Computed values

At the HSE06+D3(BJ) level, ordered Ge0.5Si0.5O2 [C2221, no. 20] (biaxial ε_∥ = -0.5%, (010) plane) shows a calculated smallest direct gap of 6.307 eV.
At the revPBE level, PbTiO3 [P4mm] (+3.6% biaxial strain in the (001) plane) shows a calculated smallest direct gap of 1.601 eV.
At the GGA-PBE level, AuIn3Sn [Cm, no. 8] shows a formation energy of -0.1 eV atom⁻¹.
According to GGA-PBE, Fe3GeSn [R3m, no. 160] (biaxial ε_∥ = -1.5%, (0001) plane) has a density of states N(E) averaged over approximately E_F ± 0.2 eV of 0.579 states/eV per atom, a spin polarization P close to the Fermi level of 11.77 %, a maximum site-projected spin moment of 2.101 Bohr magnetons, a strain energy per atom of 6.750 meV atom⁻¹ and a mean in-plane stress σ_∥ (positive = tensile) of -4.886 GPa.